According to rev-vdW-DF2//r2SCAN+rVV10, the ligand transfer F* + AlH(CH3)2 → H* + AlF(CH3)2, which hands H to a top Al atom (originally bonded to 5 F) on amorphous AlF$_{3}$ model (1.39 nm^2 surface supercell) (remark: not checked against measurements; one site of one small amorphous model) has a ΔE$_{min}$ of the bound states found relative to the separated reactants of -2.07 eV and an E(separated products) − E(most strongly bound state found) of 1.85 eV.